Simulation summary

amorphous InGaZnO4, O atom (bonded to 2 In and 1 Ga; to 2 In, 1 Ga and 1 Zn without the defect; 1.80 Å from the defect) at interstitial H (charge +1; as a hydroxyl; nearest metals Zn at 2.5 Å, In at 2.6 Å, Ga at 3.0 Å, In at 3.0 Å and In at 3.2 Å) by LAK on r2SCAN geometries (remark: such values missed their lab check; a learned potential made the glass; includes a lasting rearrangement of the glass; the sign means little, as η is near 1) → quadrupole coupling C_Q of ¹⁷O 3.43 MHz